Calculated properties

Q: What does DFT-PBEsol give for the band of the twist of CH2 bonded to C and Si (mixed with the rock of CH3 bonded to C; the lower in wavenumber of 2 such; one mode per cell) at the reacting site after the step O-H* + Si(nPr)Cl3 → O-Si(nPr)Cl2* + HCl on α-cristobalite SiO<sub>2</sub>(101) slab bearing 4.9 single silanols (≡Si-OH) per square nanometer of surface (slab model with a cell area of 1.6 nm²) (remark: not checked against measurements; the product may have lower forms)?
A: The IR intensity per cell with the field normal to the surface is 1.5 km/mol.

Task: estimate the DFT-PBEsol result for the band of the symmetric C-H stretch of CH3 bonded to Ge (one mode per cell) at the reacting site after the step SiH3CH3(g) → SiH3* + CH3* (at the two atoms of one dimer (bare Ge and bare Ge)) on Si (001) (2×1 phase, H-capped elsewhere) (slab model with a cell area of 2.4 nm²) (remark: not checked against measurements; the product may have lower forms).
Answer: IR intensity per cell with the field normal to the surface 1.5 km/mol

Task: estimate the r2SCAN+rVV10 result for the band of the antisymmetric Mo-C stretch of C bonded to Mo and O (mixed with the skeletal bend at C bonded to Mo and O; 2 modes per cell) at the reacting site after the step Mo(CO)6 → Mo(CO)5* + CO on β-Si<sub>3</sub>N<sub>4</sub>(0001) covered with NH<sub>2</sub> (6.0 nm⁻²) and NH (6.0 nm⁻²) (slab model with a cell area of 1.5 nm²) (remark: not checked against measurements; the product may have lower forms).
Answer: IR intensity per cell with the field normal to the surface 0.2 km/mol